Calculated properties

Co3Ni2Si5 (P4/mmm) was studied in PBEsol, where its single-crystal elastic constant C33 equals 258.2 GPa, its single-crystal elastic constant C44 equals 66.67 GPa and its ν_H equals 0.411. Cs2NbCl4Br2 (I4/mmm) was studied in vdW-DF-cx, where its single-crystal elastic constant C33 equals 28.00 GPa, its single-crystal elastic constant C44 equals 14.05 GPa, its ν_H equals 0.260, its v_L (polycrystal) equals 2.866 km s⁻¹, its v_t (polycrystal) equals 1.633 km s⁻¹ and its θ_D^el equals 174.8 K. Y2AgSn (P4/mmm) was studied in PBEsol, where its single-crystal elastic constant C33 equals 86.43 GPa, its single-crystal elastic constant C44 equals 41.18 GPa and its ν_H equals 0.344. Pt6Ga8Ge (R-3) was studied in PBEsol, where its single-crystal elastic constant C33 equals 233.9 GPa, its single-crystal elastic constant C44 equals 51.18 GPa, its ν_H equals 0.369, its v_L (polycrystal) equals 4.158 km s⁻¹, its v_t (polycrystal) equals 1.896 km s⁻¹ and its θ_D^el equals 250.5 K. Within PBEsol, Sc5PSe4 (I4/m) is found to have a single-crystal elastic constant C33 of 219.5 GPa, a single-crystal elastic constant C44 of 34.05 GPa, a ν_H of 0.271, a v_L (polycrystal) of 5.615 km s⁻¹, a v_t (polycrystal) of 3.147 km s⁻¹ and a θ_D^el of 388.3 K. Within HSE06, ScCu5 (P6/mmm) is found to have a single-crystal elastic constant C33 of 204.2 GPa, a single-crystal elastic constant C44 of 36.51 GPa and a ν_H of 0.318. Ti4Al3 (P6_3/m) was studied in PBEsol, where its single-crystal elastic constant C33 equals 205.7 GPa, its single-crystal elastic constant C44 equals 67.75 GPa, its ν_H equals 0.262, its v_L (polycrystal) equals 7.182 km s⁻¹, its v_t (polycrystal) equals 4.080 km s⁻¹ and its θ_D^el equals 536.4 K. Within PBEsol, ScZr2Zn3 (P4/mmm) is found to have a single-crystal elastic constant C33 of 123.3 GPa, a single-crystal elastic constant C44 of 71.77 GPa, a ν_H of 0.332, a v_L (polycrystal) of 4.892 km s⁻¹, a v_t (polycrystal) of 2.452 km s⁻¹ and a θ_D^el of 313.3 K.